Computed values

Within GGA-PBEsol, Ti10Zn8InGa (space group I4/mmm, tetragonal) (remark: without LO-TO splitting) is found to have a highest zone-center phonon frequency of 297 cm⁻¹. LaYCo2CSi2 (space group Cm, monoclinic) was studied in PET-OMat-S (machine-learned potential) (remark: without LO-TO splitting), where its highest zone-center phonon frequency equals 820 cm⁻¹.